Relaxed structures from a DFT study of N on O's site near the interface of amorphous Al2O3 on amorphous InGa3Zn2O8

They can include metastable forms and reference structures, such as a clean host or a free molecule. Learned potentials proposed many of the starting structures, and made any amorphous part.

A periodic cell (Al104Ga60In20NO315Zn40, charge +1), relaxed in HSE06:
540
Lattice="11 11 0 -11 11 0 0 0 25.3497" pbc="T T T"
Ga -2.629 3.942 0.227
O -3.134 9.366 0.22
O 7.867 9.371 0.222
Ga -2.633 14.944 0.232
O 0.28 9.907 0.277
O 0.275 20.908 0.276
In 2.527 3.902 0.405
In 2.533 14.901 0.405
O -5.395 7.192 0.686
O 5.605 7.19 0.69
Zn -3.468 11.306 0.704
Zn 7.539 11.316 0.705
Zn -7.414 11.685 0.67
Zn 3.602 11.688 0.687
Ga -1.416 9.087 0.921
Ga -5.46 16.238 0.949
Ga 5.539 16.24 0.946
Ga -1.417 20.094 0.925
Ga 3.445 7.335 0.979
Ga 3.443 18.339 0.976
O -2.049 5.494 1.143
O 3.686 5.466 1.12
O -2.051 16.497 1.149
O 3.684 16.471 1.117
In -0.019 6.194 1.235
O 1.518 7.719 1.174
O -5.204 14.19 1.198
O 5.796 14.192 1.199
In -0.019 17.202 1.243
O 1.516 18.726 1.173
O -2.019 2.86 1.599
O -2.022 13.865 1.605
O 0.341 1.001 1.737
Zn -0.071 2.888 1.656
O -7.715 10.12 1.734
O 3.285 10.116 1.734
O 0.343 12 1.742
O -8.026 13.308 1.664
O 2.976 13.313 1.674
Zn -0.074 13.885 1.665
Zn -9.561 9.705 1.882
Zn 1.441 9.694 1.887
O -2.022 10.543 2.139
O 8.975 10.553 2.138
O -4.722 11.358 2.197
O 6.274 11.364 2.189
O 0.751 4.486 2.332
O -1.128 7.8 2.316
O 0.737 15.487 2.338
O -1.129 18.809 2.323
Ga -4.953 13.104 2.618
Ga 6.035 13.106 2.62
O -7.065 7.82 2.743
O 3.934 7.815 2.746
O -5.017 5.517 2.78
Zn -2.696 6.409 2.769
O -5.011 16.52 2.781
Zn -2.694 17.423 2.772
O -3.755 7.999 3.088
O 7.245 8.012 3.08
Ga -0.714 11.385 3.132
Ga 10.279 11.402 3.13
Zn -2.317 3.662 3.285
Ga -5.388 7.291 3.319
Ga 5.615 7.296 3.312
Zn -2.326 14.686 3.28
Ga -7.142 9.882 3.442
Ga 3.851 9.886 3.444
Ga -8.171 13.034 3.447
In -3.716 10.003 3.463
In 7.284 10.016 3.459
Ga 2.82 13.031 3.456
O 0.373 9.842 3.586
O 0.37 20.858 3.58
O 0.948 6.735 3.869
Ga -0.292 8.084 3.947
O -3.721 13.457 3.942
O 7.267 13.451 3.946
O -6.348 13.56 3.852
O 4.643 13.553 3.861
Zn -6.23 15.592 3.905
Zn 4.77 15.59 3.914
O 0.937 17.742 3.876
Ga -0.289 19.103 3.951
Ga 1.259 4.829 4.071
O -8.108 11.371 4.123
O 2.869 11.365 4.123
Ga 1.249 15.831 4.069
O -1.016 1.851 4.28
O -2.322 5.233 4.307
Zn 2.796 7.145 4.284
O -1.003 12.827 4.289
O -2.319 16.249 4.315
Zn 2.794 18.141 4.27
O -5.581 9.739 4.384
O 5.42 9.762 4.371
O 1.762 2.97 4.563
O 1.745 13.962 4.573
O 3.101 5.224 4.68
O 3.086 16.217 4.662
O 8.61 10.685 4.945
O -8.055 8.92 4.993
O 2.963 8.922 4.998
O -2.4 10.671 4.952
O -5.874 7.201 5.138
O 5.153 7.222 5.138
Zn 1.609 10.341 5.104
Zn -9.39 10.364 5.085
Ga -2.704 12.516 5.208
Ga 8.282 12.523 5.219
O -0.996 8.008 5.604
Ga -5.541 13.465 5.563
Ga 5.453 13.457 5.571
O -5.113 15.267 5.626
O 5.875 15.263 5.63
O -0.974 19.041 5.622
O 0.51 4.706 5.808
O 0.496 15.708 5.8
Zn -0.327 2.927 5.855
Ga 4.626 8.855 5.94
Zn -0.319 13.921 5.856
Ga -6.408 8.827 5.952
O -4.376 12.165 6.109
O 6.622 12.168 6.133
In -3.223 4.975 6.202
In -3.212 15.977 6.21
Zn 4.793 5.877 6.408
Zn 4.765 16.876 6.435
O -2.269 2.852 6.511
In 2.423 3.878 6.514
O -2.26 13.855 6.503
In 2.418 14.874 6.5
Zn -0.289 6.337 6.579
Zn -0.271 17.349 6.554
In -1.917 9.547 6.689
In 9.075 9.577 6.687
O 0.6 10.288 6.689
O -6.979 13.447 6.733
O 4.014 13.446 6.736
O 0.6 21.32 6.668
O -6.495 10.421 6.968
O 4.519 10.431 6.967
O -3.939 9.162 7.228
O 7.051 9.177 7.18
Ga -4.728 10.803 7.336
O 0.931 2.483 7.421
O 1.325 7.05 7.432
Ga 6.279 10.824 7.394
O -1.84 5.701 7.468
O 0.934 13.523 7.458
O -1.833 16.762 7.467
O 1.313 18.055 7.457
O 3.633 5.09 7.748
O -4.729 5.992 7.671
Zn -9.497 11.627 7.73
Zn 1.43 11.639 7.741
O 3.585 16.082 7.748
O -4.695 17.024 7.652
Ga 0.878 19.764 7.709
O -6.797 8.015 7.751
O 4.205 8.03 7.753
Ga 0.857 8.744 7.756
O -2.124 11.232 8.061
O 8.787 11.239 8.105
O -0.899 8.749 8.382
Ga -6.586 12.901 8.437
Ga 4.382 12.911 8.448
O -0.861 19.862 8.405
In -2.994 13.161 8.469
In 7.987 13.219 8.489
Ga -7.154 9.749 8.641
Ga 3.824 9.773 8.631
Zn 2.847 6.717 8.659
In 6.153 7.845 8.731
O -4.92 12.125 8.675
O 6.071 12.173 8.71
Zn 2.805 17.67 8.738
In -4.852 7.805 8.776
O 3.093 11.698 8.83
O -8.962 9.473 8.897
O -7.884 11.718 8.868
Ga -5.578 15.822 8.914
Ga 5.384 15.817 8.95
O 2.029 9.423 8.956
O -3.907 14.957 8.979
O -3.938 3.979 9.092
Ga 0.313 2.731 9.18
Zn -2.277 5.131 9.242
Ga 0.343 13.737 9.231
Zn -2.213 16.029 9.167
O -1.397 3.21 9.537
O -5.567 9.655 9.643
O 5.439 9.712 9.595
O 0.249 11.861 9.622
O -1.379 14.216 9.561
O -6.534 14.281 9.649
O 0.215 0.871 9.664
O 4.403 14.286 9.657
O 1.558 3.934 9.797
Ga -1.51 7.868 9.849
Ga -1.43 10.982 9.8
Ga 9.554 10.967 9.805
Ga -1.474 18.964 9.835
O -3.222 7.236 9.931
O -6.225 6.288 9.968
O 4.94 6.278 9.995
O 1.511 14.952 9.956
O -3.247 18.599 9.98
Zn -9.135 10.993 10.325
Zn 1.905 11.021 10.329
O -0.904 6.225 10.357
O -1.084 17.25 10.416
O -2.842 12.036 10.48
Zn -4.752 11.225 10.553
Zn 6.248 11.239 10.569
O 8.181 12.012 10.59
O 2.223 6.861 10.665
O 1.921 17.851 10.658
Ga 3.017 3.282 10.769
O -1.231 9.453 10.887
Ga 3.024 14.334 10.871
O -1.158 20.482 10.976
In 0.755 5.373 11.183
O -8.135 9.741 11.349
O 2.98 9.818 11.346
In 0.575 16.355 11.309
O -8.621 12.704 11.471
O 2.406 12.698 11.491
Zn -2.913 17.458 11.528
In -1.858 2.601 11.681
Zn -3.144 6.309 11.745
Ga 4.297 6.276 11.708
In -1.96 13.64 11.691
Ga 4.448 17.326 11.783
Ga 2.216 8.294 11.879
Ga 2.119 19.209 11.905
O 3.356 4.634 12.002
O -5.8 11.993 12.007
O -2.974 15.55 12.011
O -0.017 3.523 12.064
O -2.81 4.448 12.145
O 5.314 12.005 12.107
O 3.555 15.639 12.077
O -0.139 14.512 12.193
O -4.919 6.883 12.41
Zn -7.385 11.076 12.509
O -0.707 11.928 12.545
O 6.071 6.482 12.572
Zn 3.64 11.176 12.552
Ga -1.143 9.12 12.727
O -0.715 1.063 12.821
Ga 1.055 1.54 12.787
Ga 1.031 12.449 12.79
Ga -1.151 20.1 12.83
O 3.554 7.483 12.949
O -2.511 7.877 12.906
O 0.621 8.307 12.929
O 3.486 18.448 12.946
O -2.546 18.833 12.935
O 0.563 19.239 13.025
Al -4.166 15.943 13.192
O 0.673 5.63 13.281
O -3.133 12.819 13.263
Ga -4.931 12.899 13.314
Ga 6.199 12.857 13.431
O -5.358 14.692 13.442
O 0.396 16.567 13.414
Ga -4.266 8.243 13.513
O -9.069 11.057 13.526
Ga 6.748 8.144 13.621
O 1.95 11 13.556
O 8.038 13.09 13.62
O -4.488 10.026 13.744
O 6.011 14.663 13.717
Zn 3.731 4.034 13.768
Al -3.16 4.096 13.838
Al 0.144 4.051 13.821
O 6.534 9.936 13.811
Zn 4.128 15.097 13.799
O 1.434 2.823 14.017
O 1.594 13.703 13.978
Al 0.264 14.875 13.971
Al 0.691 7.061 14.232
Ga -1.787 11.956 14.246
O -1.318 10.071 14.295
Al 0.629 18.002 14.346
O 9.691 10.003 14.418
O -1.459 4.006 14.583
Ga 9.444 11.938 14.568
O -3.612 16.636 14.733
O -3.473 5.626 14.787
Al -7.251 7.519 14.774
Al 3.721 7.487 14.783
N -0.99 13.646 14.906
O 4.146 5.679 15.017
O 4.229 16.727 15.011
O -5.204 7.627 15.086
O 5.705 7.59 15.113
O -7.61 9.307 15.078
O 3.347 9.256 15.142
O 5.567 12.343 15.145
O -5.496 12.417 15.065
O -0.692 7.315 15.25
Al -8.986 10.469 15.153
Al 2.023 10.484 15.211
O 2.105 17.836 15.233
O 2.07 6.828 15.257
Al 6.49 10.799 15.327
Al -4.548 10.871 15.256
O -0.737 18.267 15.402
O 3.267 3.431 15.591
Al -5.089 5.814 15.622
O 3.41 14.445 15.577
Al 5.784 5.793 15.719
O 0.995 15.334 15.724
O -0.413 1.911 15.846
Al 1.5 2.51 15.823
Al -2.234 6.527 15.766
Al -1.054 9.049 15.75
O -2.945 11.385 15.849
Al 1.715 13.577 15.821
Al -2.345 17.509 15.755
O 0.819 4.296 15.872
Al 2.492 5.16 15.897
O 8.089 11.346 15.911
Al 2.609 16.189 15.853
Al -1.066 20.002 15.944
O 8.204 8.252 16.047
O -8.675 11.953 16.05
O -0.119 13.042 16.023
O 0.676 20.653 16.032
O -2.684 8.285 16.09
O 0.621 9.715 16.07
O 2.409 11.964 16.092
Al -6.208 13.687 16.177
Al 4.9 13.69 16.211
Al -1.11 3.579 16.369
O -5.237 9.832 16.484
O 5.732 9.797 16.543
O -5.171 15.12 16.483
O 5.893 15.153 16.497
Al -1.281 14.408 16.591
Al -4.365 8.261 16.734
Al -6.893 9.363 16.719
O -2.014 16.049 16.725
Al 6.564 8.22 16.779
Al 4.074 9.318 16.772
O -2.816 2.865 16.948
O -1.926 5.191 16.922
O -6.875 7.656 17.02
O -4.193 6.413 17.145
O 4.168 7.608 17.091
O -2.914 13.775 17.118
O -4.2 17.36 17.149
Al -3.579 4.42 17.356
Al -3.646 15.364 17.367
Al -2.981 12.086 17.488
Al 8.059 12.202 17.471
O 2.636 5.306 17.63
O -8.064 10.184 17.624
O 2.678 16.339 17.606
O 2.912 10.169 17.655
O -6.593 12.915 17.669
O 4.43 12.947 17.699
O 1.632 2.57 17.777
Al 1.147 9.619 17.821
O 1.675 13.629 17.819
Al 1.187 20.617 17.759
Al -8.236 12.013 17.916
Al 2.792 12.014 17.95
O -0.737 20.108 18.101
O -0.578 3.481 18.198
Al 2.948 6.967 18.191
O 1.5 7.942 18.226
Al 2.966 18.005 18.163
O 1.48 18.95 18.223
O -0.647 9.125 18.297
O 6.647 11.599 18.34
O -0.648 14.452 18.283
Al 1.273 4.332 18.383
O -4.392 11.542 18.365
O -1.514 11.791 18.448
Al 1.374 15.363 18.399
Al 0.022 1.812 18.536
O -4.069 8.548 18.469
O 6.93 8.506 18.489
O 9.468 11.821 18.47
O 0.22 5.735 18.631
O -10.015 11.211 18.578
O 1.021 11.257 18.611
Al 0.051 12.82 18.584
O 0.212 16.687 18.573
Al -3.651 6.848 18.925
Al -3.644 17.807 18.939
Al -0.141 18.41 18.94
Al -1.437 5.072 18.971
Al -0.148 7.45 18.995
Al -1.425 16.027 19.04
O -1.893 17.823 19.012
O -3.389 4.785 19.074
O -1.91 6.867 19.086
O -3.369 15.787 19.066
Al -5.769 12.519 19.223
Al 5.256 12.538 19.236
Al 9.566 10.257 19.338
Al 6.479 10.05 19.414
Al -1.423 10.275 19.405
Al -4.532 10.024 19.459
O -6.21 9.352 19.637
O 4.814 9.351 19.646
O -7.516 11.917 19.669
O 3.516 11.913 19.687
O 3.565 6.782 19.808
O 3.555 17.808 19.791
O 1.984 4.243 20.093
O -4.943 6.44 20.078
O 6.058 6.414 20.084
O -4.933 13.898 20.129
O 6.073 13.909 20.145
O 2.006 15.282 20.115
O 0.575 1.903 20.245
O -2.926 10.116 20.25
O 8.079 10.071 20.217
O 0.596 12.932 20.287
Al -9.915 11.155 20.471
Al 1.097 11.177 20.514
Al 6.251 15.701 20.523
Al -5.997 7.837 20.624
Al 5.011 7.825 20.633
O -8.817 9.736 20.589
O 2.175 9.742 20.599
O 5.846 11.457 20.635
Al -4.783 15.682 20.552
O -1.122 4.703 20.691
O 0.287 7.492 20.712
Al 3.86 10.436 20.693
Al -7.14 10.453 20.685
O -5.202 11.456 20.652
O -1.115 15.705 20.739
O 0.288 18.462 20.665
O -0.467 10.405 20.836
O -0.458 21.327 20.769
Al 3.037 5.488 20.854
Al 3.061 16.528 20.871
Al 1.398 3.025 21.26
Al 1.434 14.054 21.284
O 4.464 4.58 21.399
O 4.48 15.606 21.401
O -4.634 8.637 21.525
Al -4.33 12.806 21.491
Al 6.685 12.817 21.491
Al 1.819 19.159 21.536
Al 0.146 5.822 21.554
Al 1.817 8.155 21.554
O 6.367 8.592 21.567
Al 0.159 16.829 21.592
O -7.305 8.227 21.875
O 3.691 8.236 21.875
Al -3.275 9.59 21.905
Al 7.714 9.581 21.885
O -3.718 4.885 22.031
O 1.905 6.254 21.954
O -2.66 13.357 21.987
O 8.355 13.351 21.979
O -3.731 15.883 22.041
O 1.913 17.284 21.966
Al -2.037 4.216 22.154
Al -2.059 15.21 22.178
O -9.899 11.412 22.264
O 1.132 11.422 22.304
O -8.225 13.444 22.263
O 2.806 13.455 22.269
O 0.511 3.987 22.401
O 0.555 15.021 22.424
O -7.003 10.93 22.487
O 4.021 10.936 22.484
Al -0.267 10.205 22.626
Al -0.28 21.188 22.588
O -1.797 9.068 22.733
Al -6.776 14.371 22.67
Al 4.251 14.392 22.668
O -1.804 20.064 22.715
O -1.119 6.031 22.785
O 7.213 11.105 22.848
O -5.286 13.442 22.849
O -1.117 17.045 22.804
O -3.793 11.113 22.854
O 5.729 13.448 22.853
O 0.915 8.845 23.049
Al -8.433 11.819 23.045
O 0.904 19.837 23.033
Al 2.603 11.834 23.066
Al -4.34 5.777 23.438
O -5.904 6.419 23.389
O 5.084 6.414 23.387
Al -4.35 16.786 23.446
Al -1.659 7.479 23.549
Al -6.705 7.93 23.478
Al 4.298 7.934 23.477
Al -5.532 10.825 23.512
Al 5.483 10.824 23.518
Al -2.466 12.372 23.476
Al 8.54 12.373 23.47
Al -1.669 18.491 23.559
O -1.675 3.768 23.946
O -0.961 11.496 23.885
O 10.039 11.485 23.869
O -3.337 7.125 24.018
O -1.668 14.77 23.95
O -3.343 18.127 24.03
Al 0.088 3.978 24.072
O -5.516 9.155 24.108
O 5.479 9.158 24.123
Al 0.095 14.987 24.085
O -6.882 14.484 24.423
O 4.128 14.495 24.422
O -8.032 8.041 24.63
O 2.972 8.035 24.632
O -8.851 11.554 24.694
O 2.167 11.569 24.712
O -4.299 4.6 24.827
Al 1.137 8.4 24.786
Al -5.23 13.589 24.775
Al 5.778 13.594 24.775
O -4.3 15.602 24.829
Al 1.131 19.404 24.779
O -5.823 11.861 24.905
O 5.178 11.868 24.902
O -3.415 12.914 24.873
O 7.589 12.911 24.869
O 0.973 5.159 25.01
O -0.65 7.714 24.988
Al -4.342 8.199 25.046
O 0.976 16.168 25.024
O -0.655 18.721 24.994
O 0.567 2.603 25.068
Al 6.656 8.205 25.057
O 0.574 13.609 25.076
Al 0.442 0.761 25.222
Al 0.456 11.766 25.232
